Computed values

Within HSE06, AuGaSTe (#24) is found to have a calculated band-gap energy of 0.5 eV.
SrPdZnAl2 (#107) was studied in HSEsol, where its calculated band-gap energy equals 0.0 eV.
Na4ZnAs2 (R-3m) was studied in PBE0, where its calculated band-gap energy equals 1.9 eV.
Within DD-r²SCANH, BeS (#216) (same cell size and shape as BeSe) is found to have a calculated band-gap energy of 5.1 eV. Experiment gives unstrained BeS (F-43m) a band gap of 5.5 eV.
Within r²SCAN+SOC, ZrReSeTe3 (P3m1) is found to have a calculated band-gap energy of 0.0 eV.
Sr3GeO (Imma) was studied in PBEsol (remark: doubtful: the gap is so narrow that the bands may be crossed or inverted), where its calculated band-gap energy equals 0.1 eV.
Within PBEsol+DMFT, MgTi2Sn (P4/mmm) is found to have a calculated band-gap energy of 0.0 eV.
Within HSE06, CaMg3Rh4N4 (#139) is found to have a calculated band-gap energy of 0.0 eV.
SrH2PbO2BrCl (#8) was studied in HSE06, where its calculated band-gap energy equals 4.5 eV.
ordered CdS0.4Te0.6 (#44) was studied in HSE06, where its calculated band-gap energy equals 1.2 eV.
CaSnTe2 (#166) was studied in HSE06, where its calculated band-gap energy equals 1.5 eV.
Within HSE03+SOC, PdNiGeSi (#31) is found to have a calculated band-gap energy of 0.0 eV.